Simulation summary

Pb₅C₃Ge₂ (space group R3m, No. 160), P = 2.5 GPa by LAK -> DOS near EF (about ±0.2 eV) 0.270 states/eV per atom
MgCdAl₄O₈ (space group F-43m, No. 216) by DFT (PBEsol) -> calculated lowest direct band-gap energy E_dir 3.543 eV